formula & symmetry & case & method & result \\
\hline
WMoSSe$_3$ & P2$_1$/m & two-dimensional structure, thickness of 4 layers & r2SCAN+D3(BJ) & cleaving energy 0.5 J/m2 \\
molybdenum gallium carbide Mo$_2$Ga$_2$C & P6$_3$/mmc & Ga-site Ni, 1 out of 16 & HSE06 & DOS within ~0.4 eV of E$_F$ 0.368 states/eV per atom \\